compound & case & theory & remark & result \\
\hline
CH3NCH2 adsorbed on Si-terminated NbSi2(10-12) precovered with 5.9 N per nm² & 1.53 nm² cell & optB88-vdW//rev-vdW-DF2 & the same calculation in rev-vdW-DF2 missed its lab check on clean surfaces; the surface itself rearranges; the layer rearranges into a lower form than its reference & energy of adsorption (negative = exothermic) -2.09 eV; change in adsorption energy relative to the clean surface (positive = weaker binding) -0.25 eV \\
BH$_{3}$ adsorbed on Rh(211) already carrying 10.3 B adatoms per square nanometre & supercell area of 1.07 nm² & r2SCAN+rVV10//rev-vdW-DF2 & the same calculation in rev-vdW-DF2 missed its lab check on clean surfaces; the slab's lower magnetic state isn't used & energy of adsorption (negative = exothermic) -2.94 eV; change in adsorption energy relative to the clean surface (positive = weaker binding) 0.12 eV \\
SiHCl3 adsorbed on Si-terminated tetragonal MoSi2(112) precovered with 4.0 N(CH3)2 per nm² & 1.24 nm² cell & RPBE//rev-vdW-DF2 & the same calculation in rev-vdW-DF2 missed its lab check on clean surfaces & energy of adsorption (negative = exothermic) 0.20 eV; change in adsorption energy relative to the clean surface (positive = weaker binding) -0.03 eV \\
CH$_{2}$CCH$_{2}$ adsorbate on Si-terminated NiSi$_{2}$(111) bearing 15.6 Ni atoms nm⁻² & supercell area of 1.15 nm² & rev-vdW-DF2 & this method missed its lab check on clean surfaces & energy of adsorption (negative = exothermic) -1.49 eV; change in adsorption energy relative to the clean surface (positive = weaker binding) 0.55 eV \\
SiMe3Cl adsorbed on GaN(0001), with three F for every four top Ga atoms & non-dissociative adsorption, θ = 0.95 nm⁻² & r2SCAN+rVV10 in VASP & not checked against measurements; the slab has an unscreened polarization field; at best metastable, as a reacted form is lower in r2SCAN+rVV10; a bond of the surface opens & adsorption energy, defined as E(adsorbate/surface) − E(surface) − E(free adsorbate) -1.33 eV \\
SiH$_{3}$(NiPr$_{2}$) adsorbate on bixbyite In$_{2}$O$_{3}$(111) bearing 3.4 bridging F per nm² from fluorination & non-dissociative adsorption, θ = 0.56 nm⁻² & r2SCAN+rVV10 & not checked against measurements; at best metastable, as a reacted form is lower in r2SCAN+rVV10; a bond of the surface opens & adsorption energy, defined as E(adsorbate/surface) − E(surface) − E(free adsorbate) -1.14 eV \\
CO adsorbed on Si-terminated Mo3Si(110) precovered with 3.0 CO per nm² & supercell area of 1.35 nm² & RPBE//rev-vdW-DF2 & the same calculation in rev-vdW-DF2 missed its lab check on clean surfaces & energy of adsorption (negative = exothermic) -1.22 eV; change in adsorption energy relative to the clean surface (positive = weaker binding) 0.08 eV \\
SiH$_{2}$Cl$_{2}$ on AlN(0001) with 0.75 F per top Al atom & non-dissociative adsorption, θ = 1.00 nm⁻² & HSE06-D3//r2SCAN+rVV10 & not checked against measurements; the slab has an unscreened polarization field; at best metastable, as a reacted form is lower in r2SCAN+rVV10; a bond of the surface opens & adsorption energy, defined as E(adsorbate/surface) − E(surface) − E(free adsorbate) -1.75 eV \\
CH$_{3}$CH(CH$_{3}$)NCHCHNC(CH$_{2}$)CH$_{3}$/NiSi(010) (Ni/Si-terminated, axis convention b < a < c) & - & r2SCAN+rVV10//rev-vdW-DF2 & the same calculation in rev-vdW-DF2 missed its lab check & energy of adsorption (negative = exothermic) -4.74 eV; formation energy (gas-phase references: CH$_{4}$, NH$_{3}$, H$_{2}$) 6.13 eV \\
SiH$_{3}$N(CH$_{3}$)$_{2}$ adsorbate on Si-terminated CoSi$_{2}$(111) bearing 9.0 Cl atoms nm⁻² & supercell area of 1.12 nm² & rev-vdW-DF2 & this method missed its lab check on clean surfaces; the surface itself rearranges; may include a further rebuilding of the surface & energy of adsorption (negative = exothermic) -0.41 eV \\
NO on Mo(110) with 1.7 preadsorbed C$_{6}$H$_{6}$ per nm² & supercell area of 1.75 nm² & optB88-vdW//rev-vdW-DF2 & the same calculation in rev-vdW-DF2 missed its lab check on clean surfaces & energy of adsorption (negative = exothermic) -3.94 eV \\
Cu(Me-amd) adsorbed on Al-terminated θ-CuAl2(001) precovered with 15.7 Al per nm² & 1.46 nm² cell, Me-amd: N,N'-dimethylacetamidinate & rev-vdW-DF2 & this method missed its lab check on clean surfaces; the surface itself rearranges; an adsorbed state may be short-lived & energy of adsorption (negative = exothermic) -4.80 eV \\
SiF4 adsorbed on Si(110), with one H on each top Si atom & coverage 0.80 per nm², intact & HSE06-D3//r2SCAN+rVV10 & not checked against measurements & adsorption energy, defined as E(adsorbate/surface) − E(surface) − E(free adsorbate) -0.21 eV \\
Mo(CO)6 adsorbed on bare α-quartz SiO2(0001), closed by siloxane bridges & coverage 0.70 per nm², intact & RPA+rSE@PBEsol//r2SCAN+rVV10 & not checked against measurements & adsorption energy, defined as E(adsorbate/surface) − E(surface) − E(free adsorbate) -0.34 eV \\
IrF$_{6}$ adsorbed on Ir(211) already carrying 11.0 F adatoms per square nanometre & supercell area of 1.09 nm² & optB88-vdW//rev-vdW-DF2 & the same calculation in rev-vdW-DF2 missed its lab check on clean surfaces; the layer rearranges into a higher form than its reference, and a lower one may exist & energy of adsorption (negative = exothermic) -0.75 eV \\
NO adsorbed on fluorinated wurtzite ZnO(10-10), with 11.9 F per nm² & coverage 0.75 per nm², intact & rev-vdW-DF2//r2SCAN+rVV10 & not checked against measurements; the gap nearly closes, so it's sensitive to the cell and method; the surface is metastable, as it has a lower form & adsorption energy, defined as E(adsorbate/surface) − E(surface) − E(free adsorbate) -0.34 eV \\
CH$_{3}$CHNCH$_{3}$ adsorbate on NiAl(100), Al-terminated & - & optB88-vdW//rev-vdW-DF2 & the same calculation in rev-vdW-DF2 missed its lab check & energy of adsorption (negative = exothermic) -2.55 eV; formation energy (gas-phase references: CH$_{4}$, NH$_{3}$, H$_{2}$) 0.86 eV \\
Al(CH$_{3}$)$_{2}$Cl adsorbed on Al-terminated RuAl(100) carrying 3.1 preadsorbed C5H5 per nm² & supercell area of 1.61 nm² & rev-vdW-DF2 & this method missed its lab check on clean surfaces & energy of adsorption (negative = exothermic) -0.87 eV \\
Al(N(CH3)2)2(dmap) adsorbed on Al/Cu-terminated η2-CuAl(001) (axes b < c < a) & dmap: 1-dimethylamino-2-propoxide & RPBE//rev-vdW-DF2 & the same calculation in rev-vdW-DF2 missed its lab check & energy of adsorption (negative = exothermic) -0.91 eV; formation energy with Al(s), CH$_{4}$(g), H$_{2}$O(g), NH$_{3}$(g) and H$_{2}$(g) as reference species 8.01 eV \\
N$_{2}$O adsorbed on the MeCp-precovered Ru(0001) surface (1.9 MeCp/nm²) & supercell area of 1.59 nm² & r2SCAN+rVV10//rev-vdW-DF2 & the same calculation in rev-vdW-DF2 missed its lab check on clean surfaces & energy of adsorption (negative = exothermic) -1.60 eV \\
PH3 adsorbed on bare monoclinic ZrO2(001) & coverage 0.93 per nm², intact & HSE06-D3//r2SCAN+rVV10 & not checked against measurements; the surface is metastable, as it has a lower form & adsorption energy, defined as E(adsorbate/surface) − E(surface) − E(free adsorbate) -0.96 eV \\
aniline adsorbed on Ge(111), with one Cl on each top Ge atom & non-dissociative adsorption, θ = 0.80 nm⁻² & r2SCAN+rVV10 & not checked against measurements & adsorption energy, defined as E(adsorbate/surface) − E(surface) − E(free adsorbate) -0.41 eV \\
Cl$_{2}$ on amorphous HfO$_{2}$ bearing 6.7 nm⁻² F & non-dissociative adsorption, θ = 0.84 nm⁻² & rev-vdW-DF2//r2SCAN+rVV10 & not checked against measurements; one small patch, and a learned potential made the glass; the surface is metastable, as it has a lower form & adsorption energy, defined as E(adsorbate/surface) − E(surface) − E(free adsorbate) -0.55 eV \\
Si2H6 adsorbed on Si-terminated PtSi(011) (axes b < a < c) precovered with 5.1 F per nm² & 1.58 nm² cell & rev-vdW-DF2 & this method missed its lab check on clean surfaces; it may split as it lands & energy of adsorption (negative = exothermic) -0.41 eV; change in adsorption energy relative to the clean surface (positive = weaker binding) -0.06 eV \\
atomic Cl adsorbed on Co/Si-terminated CoSi(100) precovered with 3.4 CH$_{2}$CHCH$_{2}$ per nm² & supercell area of 1.17 nm² & optB88-vdW//rev-vdW-DF2 & the same calculation in rev-vdW-DF2 missed its lab check on clean surfaces & energy of adsorption (negative = exothermic) -3.44 eV; change in adsorption energy relative to the clean surface (positive = weaker binding) -0.03 eV \\
OH adsorbed on fluorinated anatase TiO$_{2}$(001) with 4.7 terminal F per nm² & non-dissociative adsorption, θ = 0.78 nm⁻² & rev-vdW-DF2//r2SCAN+rVV10 & not checked against measurements; the real surface's reconstruction is left out & adsorption energy, defined as E(adsorbate/surface) − E(surface) − E(free adsorbate) -1.05 eV \\
adsorbed Ti(CH$_{3}$)Cl$_{3}$ on the Si-terminated (111) surface of C54-phase TiSi$_{2}$ at a CH$_{3}$ precoverage of 8.8 nm⁻² & supercell area of 1.36 nm² & optB88-vdW//rev-vdW-DF2 & the same calculation in rev-vdW-DF2 missed its lab check on clean surfaces; the surface itself rearranges; an adsorbed state may be short-lived; it may split as it lands; may include a further rebuilding of the surface & energy of adsorption (negative = exothermic) -0.58 eV \\
HF on the Al-terminated (110) surface of D0₂₃ ZrAl$_{3}$ & - & optB88-vdW//rev-vdW-DF2 & the same calculation in rev-vdW-DF2 missed its lab check; some starts fell apart, so it may be short-lived & energy of adsorption (negative = exothermic) -0.29 eV \\